First-principles data

Q: What does optB86b-vdW+SOC give for the wolframite-type FeMoO4 (110) surface (3.6 Å thin film)?
A: The DOS within ~0.2 eV of EF is 0.471 states/eV per atom, the highest spin magnetic moment among all atomic sites is 3.439 μ_B and the largest single-atom μ_orb (magnitude) is 0.112 μ_B.

Task: estimate the PBEsol result for the Cu_Al⁰ defect (next to 8 Cu and 4 Ni) in Al2 Cu5 Ni1 in P4/mmm (cell size N_atoms = 32).
Answer: DOS within ~0.4 eV of EF 0.381 states/eV per atom

Q: What does LDA give for Ge2 Ni1 Si2 Ti3 in Pm?
A: The DOS within ~0.4 eV of EF is 0.606 states/eV per atom.

Task: estimate the r2SCAN+rVV10 result for a neutral Pt-on-Ge antisite (7-fold site) in PdNi5PtGe4 in P3m1 (33-atom cell, from the pure elements).
Answer: formation energy 1.3 eV

Q: What does HISS give for a thin (010)-oriented layer of In1 Pt5 (about 12 Å thick, with silver in place of the outermost platinum)?
A: The DOS within ~0.2 eV of EF is 0.414 states/eV per atom.

Task: estimate the r2SCAN-L result for Ta substituting for Zr (next to 12 Co, 1 Nb and 3 Zr) in Zr3NbCo8 in R3m (11.1% Ta).
Answer: DOS within ~0.4 eV of EF 1.328 states/eV per atom

Q: What does PBEsol give for the N_i⁰ defect in Ba2 Fe1 O6 Zr1 in I4/mmm (30-atom host supercell, chemical potentials taken from the elemental phases) (remark: doubtful: the cell isn't fully relaxed)?
A: The formation energy is 5.8 eV.

Task: estimate the PBEsol result for Ag1 O6 Sr5 in C2/m.
Answer: formation energy per atom -2.3 eV/atom